PBE run on Si4C3Ge (Pm) finished: density of states within about 0.4 eV of the Fermi level = 0.122 states/eV per atom
r²SCAN run on InAg3 (P-3m1), neutral V_Ag (next to 12 Ag), 36-atom cell (remark: doubtful) finished: density of states within about 0.4 eV of the Fermi level = 0.278 states/eV per atom
LDA run on ordered NbAs0.25P0.75 (Cm), Ge_P (site 2 of 3), under +1% of biaxial strain in the (001) plane ({101} on the underlying tetragonal axes), 1 in 9 (remark: doubtful) finished: density of states within about 0.4 eV of the Fermi level = 0.328 states/eV per atom
PBEsol run on cementite-type Pd3P, Te_P, 1 in 8 finished: density of states within about 0.4 eV of the Fermi level = 0.386 states/eV per atom